Calculated properties

r2SCAN+U gives AlFeO6Sr2 (Fm-3m, no. 225) a largest spin moment within a sphere of 2.70 μB.
r2SCAN predicts that C3Np2 (I-43d, no. 220) has a largest spin moment within a sphere of 3.00 μB, a mean spin splitting in the top 1 eV of filled states of 0.021 eV, a mean spin splitting in the bottom 1 eV of empty states of 0.030 eV, a largest spin polarisation of a current of 15 % and a best other order less best altermagnet of 3.2 meV per magnetic atom.
r2SCAN+rVV10 gives GdHgRbSe3 (Cmcm, no. 63) a largest spin moment within a sphere of 6.99 μB and a best other order less best altermagnet of -1.0 meV per magnetic atom.
r2SCAN+U predicts that BiFeO6Sr2 (I4/m, no. 87) has a largest spin moment within a sphere of 3.94 μB.
r2SCAN predicts that CuO5Se (P2_12_12_1, no. 19) has a largest spin moment within a sphere of 0.53 μB, a mean spin splitting in the top 1 eV of filled states of 0.016 eV, a mean spin splitting in the bottom 1 eV of empty states of 0.012 eV and a best other order less best altermagnet of 1.5 meV per magnetic atom.
r2SCAN predicts that CaFeIrSi2 (I-4m2, no. 119) has a largest spin moment within a sphere of 2.15 μB.
r2SCAN predicts that Fe2La3Sn4 (C2/m, no. 12) has a largest spin moment within a sphere of 2.85 μB.
r2SCAN predicts that B3FeTa (Cmcm, no. 63) has a largest spin moment within a sphere of 1.70 μB.
As measured, Li2CuO2 (Immm) has an ordered moment of 0.92 μB (for Cu, very low temperature). r2SCAN+U gives Li2CuO2 (C2/m) a largest spin moment within a sphere of 0.66 μB.
r2SCAN+U gives ZnFeSnO4 (P4122) a largest spin moment within a sphere of 3.46 μB and a best other order less best altermagnet of -1.5 meV per magnetic atom.
r2SCAN gives IrRhV2 (P4/mmm, no. 123) a largest spin moment within a sphere of 0.54 μB.
r2SCAN gives Ir6MnTi5 (Immm, no. 71) a largest spin moment within a sphere of 3.82 μB.
r2SCAN gives CrMgRu2 (P4/mmm, no. 123) a largest spin moment within a sphere of 1.22 μB.
r2SCAN+rVV10 predicts that CaPaTe4Tl2 (P2/m, no. 10) has a largest spin moment within a sphere of 0.95 μB.
r2SCAN predicts that Li3Mg2O6Os (C2/m, no. 12) has a largest spin moment within a sphere of 1.41 μB.
r2SCAN+rVV10 predicts that CrPtSe4 (C2/m, no. 12) has a largest spin moment within a sphere of 2.77 μB.